Computed values

[PBEsol] monoclinic Sn3Pb5O8 in Cm: calculated band gap = 1.5 eV